| Compound | Symmetry | System | Functional | Result |
|---|---|---|---|---|
| Pb3ZrTi2O9 | Pmm2 | -1% biaxial strain in the (001) plane | HSEsol | computed smallest direct gap 3.558 eV |
| AlB2N3 | P63/mmc, hexagonal | pressure: 6 GPa | PBEsol+D3(BJ) | hole eff. mass (directional harmonic avg.) 2.567 m_0 |
| NbNaS2 | P63/mmc, hexagonal | - | PBEsol | elastic stiffness c33 145.0 GPa; elastic stiffness c44 44.71 GPa |
| TaC | P3m1, trigonal | - | rVV10 | electronic density of states near the Fermi level (within about 0.2 eV) 0.684 states/eV per atom |